First-principles data

r2SCAN+rVV10 gives an isolated Ta adatom on Mg(0001) (remark: this method missed its lab check on metal adatoms) an energy change on adsorbing an isolated atom on the surface (negative if bound) of -2.828 eV.
r2SCAN+rVV10 predicts that MgCp2 adsorbed on bare anatase TiO2(101) (coverage 0.86 per nm², intact) (remark: not checked against measurements; partly dissociated, with a bond stretched by over 18%) has a ΔE_ads (negative means binding) of -1.45 eV.
r2SCAN+rVV10 predicts that the band of the wag of NH2 bonded to two Si (mixed with the twist of NH2 bonded to two Si; one mode per cell) at the reacting site before the step N-MoCl4* + NH3 → N-MoCl3(NH2)* + HCl (earlier: MoCl5 binds at N-H and loses Cl as HCl; one surface proton had also moved) on β-Si₃N₄(0001) with surface densities of 6.0 nm⁻² for NH₂ and 6.0 nm⁻² for NH (1.5 nm² cell) (remark: not checked against measurements) has an integrated IR absorption intensity per cell, polarised along the surface normal of 14 km/mol.
PBE0-D3(BJ)/SMD//B3LYP-D4 gives the reaction of water with Si(SiH₃)₃-Cl (a cluster model for silicon previously etched with a halogen) that breaks the Si-Cl bond in aqueous solution (2 further explicit waters, in pure water, associative path) (remark: this method missed its lab check; no saddle was found, so a constrained structure stands in for it) a Gibbs energy of activation Δ‡G for TS1 measured from the isolated reactants (formation of the Si-O bond, 25 °C) of 26.4 kJ mol⁻¹.
r2SCAN ΔSCF predicts that an O atom (neighbours In at 2.11 Å (which has 5 O), In at 2.12 Å (5 O), In at 2.23 Å (6 O), In at 2.27 Å (6 O); 3.8 Å from the defect) at an O vacancy (charge +2; the missing O was bonded to 3 In; nearest metals In at 1.9 Å, In at 2.1 Å, In at 3.0 Å, In at 3.6 Å and In at 3.7 Å) in amorphous InZnO_x (In/Zn = 5/1) (remark: not checked against measurements; a learned potential made the glass; includes a lasting rearrangement of the glass; without the cell's charged background, about 0.2 eV higher per unit of positive charge) has an O 1s core-level binding energy shift relative to the O average in the defect-free film of -0.10 eV.
optB88-vdW//rev-vdW-DF2 predicts that CHOH adsorbed on Mo(110) precovered with 7.1 CO per nm² (1.12 nm² cell) (remark: the same calculation in rev-vdW-DF2 missed its lab check on clean surfaces) has an energy of formation from CH₄(g), H₂O(g) and H₂(g) of 1.10 eV.
ωB97M-V/C-PCM//B3LYP-D4 predicts that the aqueous cleavage of the Si-Si bond of SiH2(SiH3)-SiH3 (a cluster model of silicon) by water (no further explicit waters, etchant at 1 mol/L, direct path with no adduct) (remark: this method missed its lab check) has a Gibbs free energy of the reactant complex relative to the separated reactants at 25 °C of 15.0 kJ mol⁻¹, a ΔG(TS) relative to separated reactants (Si–O formation, Si–Si scission, H transfer, 25 °C) of 179.3 kJ mol⁻¹ and a Gibbs free energy of the product complex relative to the separated reactants at 25 °C of -48.8 kJ mol⁻¹.
LAK on r2SCAN geometries gives an O atom (bonded to 2 Ga and 1 Zn; 1.93 Å from the defect) at an O vacancy (charge +2; the missing O was bonded to 1 Ga and 3 Zn; nearest metals Ga at 2.2 Å, Zn at 2.7 Å, Zn at 2.8 Å, Zn at 2.8 Å and Zn at 3.1 Å) in amorphous GaZnO_x (Ga/Zn = 1/1) (remark: such values missed their lab check; a learned potential made the glass; includes a lasting rearrangement of the glass; the sign means little, as η is near 1) a nuclear quadrupole coupling constant C_Q of ¹⁷O of -4.31 MHz.
GGA-PBEsol predicts that diffusion of the pair of substitutional Sn and a vacancy on Al sites in bulk θ-CuAl2 (remark: not checked against measurements) has an E_mig of 0.71 eV.
r2SCAN on HSE06 geometries gives Tc_Zr in monoclinic zirconium(IV) oxide in P2₁/c, #14 (charge -3, spin 1, about C1 symmetry, nucleus: O with 3 Zr at 2.06 to 2.14 Å, 3.06 Å from the atom with the most spin) (remark: this charge is never the stable one; the ground state is unsure) an electric quadrupole interaction constant eQV_zz/h of O-17 of 1.08 MHz and an atomic spin population (Voronoi partitioning) of 0.011 electrons.
PBEsol ΔSCF on r2SCAN+rVV10 geometries gives a C atom (in C6H8Ru; bonded to 2 H and 2 C; one of 2 alike) of reacted (benzene)(1,3-cyclohexadiene)ruthenium (split into C6H8Ru (on O and Ru) and C6H6 (with no bond to the surface)) on Ru(0001) with one hcp-bound O atom per four top-layer Ru atoms (2×2 periodicity) (coverage 0.99 per nm²) (remark: not checked against measurements; other products may be lower) a core-level C 1s binding-energy shift (relative to C bonded to 2 H and 2 C in gaseous Ru(C6H6)(chd), after adding the adsorbate-free surface's work function) of 0.35 eV.
GGA-PBEsol predicts that the band of the wag of CH2 bonded to two C (mixed with the C-C stretch of CH2 bonded to two C; C-C stretch of CH bonded to two C and Ir; the lower in wavenumber of 2 such; one mode per cell) at the reacting site after the step O-H* + Ir(MeCp)(chd) → O-Ir(chd)* + MeCpH (chd = 1,3-cyclohexadiene) on (101)-oriented alpha-cristobalite SiO₂ with 4.9 Q3 Si-OH surface sites per nm² (1.6 nm² cell) (remark: such values missed their lab check in r2SCAN+rVV10; the product may have lower forms) has a harmonic frequency ω of 1256 1/cm.
r²SCAN gives K migration by the vacancy mechanism in RuAl in Pm-3m (on Al's site, paired with a vacancy of Al) (remark: not checked against measurements; a structure wasn't relaxed in its final electronic state; a lower path may be missing; activation energies built on it missed their lab check) a migration energy for three-dimensional diffusion of 3.53 eV and a highest saddle-point energy for solute jumps, relative to the most stable solute–vacancy pair of 3.53 eV.
DFT-LDA gives Ruddlesden-Popper Sr4Ti3O10 with 1 Ba for Sr in 2 formula units (stress-free, space group Amm2, the ideal Ruddlesden-Popper cell's axes a ≤ b) (remark: not checked against measurements; includes local shifts around the defects) an average polar displacement of Ti along a of 0.000 Å, a site-averaged Ti polar displacement δ_b of 0.000 Å, an average Ti polar off-centering along c of 0.001 Å and an ionic polarisation (point-charge model, formal valences) of 0.4 μC/cm².
r2SCAN+rVV10 on rescaled PBEsol geometries predicts that the {100}-microfaceted close-packed step (A step) on the (111) surface of platinum in Fm-3m, #225 (unreconstructed, one layer high) (remark: not checked against measurements; run without spin, though a magnetic state lies lower; not resolved from the numerical error) has a step interaction parameter A (E_int/L = A/w² for step length L and terrace width w) of 634 meV Å.
binary-encounter-Bethe (BEB) theory on G0W0 levels//ωB97X-D3(BJ) gives gaseous InMe2(SH) (name: dimethyl(sulfanyl)indium) (remark: not checked against measurements) an electron-impact ionisation rate coefficient for Maxwellian electrons at kT = 2 eV of 5.9e-16 m³/s, an electron-impact ionisation rate coefficient for Maxwellian electrons at kT = 3 eV of 4.3e-15 m³/s, an electron-impact ionisation rate coefficient for Maxwellian electrons at kT = 5 eV of 2.5e-14 m³/s and an electron-impact ionisation rate coefficient for Maxwellian electrons at kT = 10 eV of 1.2e-13 m³/s.
HSE predicts that the S_O–Ti_Hf center in monoclinic hafnium(IV) oxide in P2₁/c, #14 (charge -2, spin 1, on the O site with 3 Hf at a mean 2.08 Å, about C1 symmetry, nucleus: Ti with 6 O at 2.16 to 2.31 Å and 1 S at 2.33 Å, part of the defect and with the most spin) (remark: transition-metal guests' couplings missed their lab check; much of the isotropic part may be the PAW potential's error; the orbital term is left out, and may be large) has an isotropic part of the ⁴⁷Ti hyperfine tensor of 36.6 MHz.
ωB97M-V/SMD//B3LYP-D4 gives the aqueous cleavage of the Si-C bond of SiF3-C2H5 (a cluster model of a low-k film, as made or after a plasma) by HF2⁻ (3 further explicit waters, etchant at 1 mol/L, associative path) (remark: this method missed its lab check) a Gibbs free energy of the reactant complex relative to the separated reactants at 25 °C of 25.6 kJ mol⁻¹, a Gibbs energy of activation Δ‡G for TS1 measured from the isolated reactants (formation of the Si-F bond, 25 °C) of 31.3 kJ mol⁻¹, a ΔG(INT1, adduct) at 25 °C relative to separated reactants of 5.5 kJ mol⁻¹, a Gibbs free energy ΔG at 25 °C of the second transition state, in which the Si–F bond forms and hydrogen is transferred, referenced to infinitely separated reactants of 35.9 kJ mol⁻¹, a G_rel of intermediate 2 (adduct, 25 °C, reference: reactants at infinite separation) of 34.7 kJ mol⁻¹ and a Gibbs energy of the third transition state relative to the separated reactants (Si-C breaking and H transfer, 25 °C) of 110.0 kJ mol⁻¹.
HSE predicts that interstitial O near the interface of SiO2 on 4H-SiC(11-20) (7.4 Å into the 4H-SiC from interface 2, bonded to 1 C + 1 Si at charge 0, bonded to 4 Si at charge -2) (remark: one site in one model; this method missed its lab check; includes rebonding) has an offset ΔQ of the potential energy minima in the configuration coordinate diagram, 0/-2 of 10.6 amu^½ Å.
r2SCAN-D4//ωB97X-D3(BJ) predicts that the gas-phase protolysis AlH(CH3)2 + HN(CH3)2 → Al(N(CH3)2)(CH3)2 + H2 (remark: the same calculation in ωB97M-V missed its lab check on activation energies) has a 298 K activation enthalpy for the singlet channel measured from the separated-reactant asymptote of -27.5 kJ mol⁻¹.
LAK ΔSCF on r2SCAN geometries predicts that the nearest metal to an H on metal at an O vacancy holding one H (charge +1) in a-InGaZnO (In:Ga:Zn = 2:1:3) (remark: not checked against measurements; a learned potential made the glass; without the cell's charged background, about 0.2 eV higher per unit of positive charge; some sites include a lasting rearrangement of the glass) has a mean In 3d core-level binding-energy shift over 7 In sites (relative to the In mean in the defect-free film) of 0.19 eV, a minimum In 3d core-level binding-energy shift over 7 In sites (relative to the In mean in the defect-free film) of -0.24 eV, an In 3d core-level shift (CLS) from the mean In 3d BE of the defect-free film, maximum across the 7 sites that are In of 0.55 eV, an average In 3d binding energy of the 4 sites bonded to 4 O and 1 H minus the average for In in the defect-free film of 0.29 eV, an average In 3d binding energy of the 3 sites bonded to 5 O and 1 H minus the average for In in the defect-free film of 0.05 eV and a mean Zn 2p core-level binding-energy shift over 10 Zn sites (relative to the Zn mean in the defect-free film) of 0.29 eV.
r²SCAN gives the Cᵢ–Cᵢ center in carbon in Fd-3m, #227 (charge -1, C1 symmetry, local vibrational mode: the 5th highest of 9 found about its light atoms) a ¹²C→¹³C isotope shift of the harmonic frequency with both defect C atoms substituted of -8.8 1/cm.
HSE06 on r2SCAN geometries gives a Ga atom (bonded to 4 O; 2.65 Å from the defect) at interstitial H (charge -1; as H on metal; nearest metals Ga at 1.5 Å, Zn at 2.2 Å, Ga at 2.7 Å, Ga at 3.2 Å and Zn at 3.7 Å) in amorphous GaZnO_x (Ga/Zn = 2/1) (remark: such values missed their lab check; a learned potential made the glass; usually not the lowest form at this charge) a C_Q(⁷¹Ga) of 15.1 MHz.
r²SCAN predicts that nickel disilicide in Fm-3m, #225 (fluorite-type structure, in shear on (001) along [110], other stresses relaxed) (remark: past the peak, where the crystal may have given way; past the first instability in r2SCAN) has an E_strain at shear strain γ = 40.2% of 397.6 meV atom⁻¹.
ωB97M-V//r2SCAN+rVV10 predicts that the ligand transfer F* + SiCl2(CH3)2 → Cl* + SiFCl(CH3)2, which hands Cl to a top Ga atom (originally bonded to 5 F) on amorphous form of GaF₃ (1.39 nm² cell) (remark: not checked against measurements; one site of one small amorphous model) has an adsorption energy E_ads prior to reaction, with negative values for exothermic adsorption of -0.61 eV, a reaction energy from the separated reactants to the separated products of -0.86 eV, an energy change from the separated reactants to the products as adsorbed, desorption not included of -1.27 eV and a desorption energy of the volatile product of 0.41 eV.
HSE06 on r2SCAN+rVV10 geometries gives Sc/V co-substituted Pca2₁ ZrO₂ (Sc on 6.25% of cation sites, V on 6.25% of cation sites) (stress-free, one quasi-random Zr28Sc2V2O64 cell, lowest unconstrained path found for polarization reversal in 32 formula units) (remark: not checked against measurements) an energy barrier to polarisation reversal, ΔE_b of 4.8 meV per formula unit.
r2SCAN+rVV10 predicts that a single Ta adatom on uncoated InP(110) (remark: this method missed its lab check on metal adatoms; a lower site may have been missed; one such structure, met by chance) has an E_ads (free-atom reference) after it has entered or rearranged the surface of -5.697 eV.
PBEsol on r2SCAN geometries predicts that Pd on Ti's site in TiSi in Pnma (remark: not checked against measurements) has a defect formation energy of dissolved Pd, chemical potentials fixed by bulk Pd and bulk Ti of 1.83 eV.
HISS predicts that Siᵢ in elemental silicon (net spin 1 μB at charge +1 and 0 μB at charge 0, in a metastable form at charge +1) (remark: one charge is never the lowest (negative U); this method missed its lab check) has a (+/0) level relative to the valence band maximum of 0.55 eV and a donor ionization energy (+/0) of 0.87 eV.
r²SCAN gives interstitial Cu in amorphous Y₂Si₂O₇ (charge 0, mean over cells' lowest sites) (remark: a learned potential made the glass; charge or spin leaves the guest in some cells) a Cu Bader charge of 0.39 e.
LAK on r2SCAN geometries gives an H atom (neighbours Ga at 1.58 Å (which has 4 O), In at 2.26 Å (4 O); nearest O at 2.52 and 2.57 Å) at an O vacancy holding two H (charge +2; as one H on metal and a hydroxyl; the missing O was bonded to 2 In and 2 Ga; nearest metals Ga at 1.9 Å, Ga at 2.4 Å, In at 2.5 Å, In at 3.0 Å and In at 3.4 Å) in a-InGaZnO (In:Ga:Zn = 2:3:1) (remark: such values missed their lab check, which had only other elements; a learned potential made the glass) a ²H C_Q of 0.076 MHz and an electric field gradient asymmetry parameter of 0.11.
PBEsol ΔSCF on r2SCAN geometries gives the P_Si–V_Zr center in zircon-type ZrSiO₄ (charge -3, atom: O with 1 Si at 1.59 Å and 1 Zr at 2.06 Å, 2.2 Å from the defect) (remark: such values missed their lab check) an O 1s core-level shift (CLS) referenced to the ideal bulk crystal of -1.95 eV.